crystal  space group  system  method  result
Pt1 S4 Sn1  P-3m1  at 0.5 GPa  PBEsol on HSE06 bands + SOC  spherically averaged electron mobility μn (300 K) 126.7 cm2/V·s; electron mobility (⊥ c, 300 K) 138.4 cm2/V·s; electron mobility along the c axis at room temperature 103.3 cm2/V·s
Al3 N4 Sc1  P3m1  -  PBEsol on HSE06 bands + SOC  spherically averaged electron mobility μn (300 K) 42.89 cm2/V·s; electron mobility (⊥ c, 300 K) 64.23 cm2/V·s; electron mobility along the c axis at room temperature 0.203 cm2/V·s; orientation-averaged mobility of holes at room temperature 45.52 cm2/V·s; basal-plane hole mobility at room temperature 45.88 cm2/V·s; μh along c at room temperature 44.82 cm2/V·s